Simulation summary

interstitial O in amorphous In-Ga oxide (In:Ga = 1:5), at a site where it rests at charge 0 as a peroxide ion, with O bonded to Ga at 1.88 Å, Ga at 1.96 Å, and O bonded to Ga at 1.87 Å by HISS (remark: a learned potential made the glass; not checked against measurements, and a related check on crystals missed; a single hole may be bound too weakly; one site in one model) → transition level below conduction band (0/-1) 1.07 eV, transition level below conduction band (-1/-2) 2.01 eV, transition level above valence band (0/-1) 2.71 eV, transition level above valence band (-1/-2) 1.77 eV